DFT results

amorphous Y2O3, Lu on Y's site; HSE06 hybrid DFT (remark: this method missed its lab check; a learned potential made the glass; only 3 of 6 sites gave a value); SD of vertical charge transition level from E<sub>VBM</sub> across defect sites (q: +1 → 0): 0.49 eV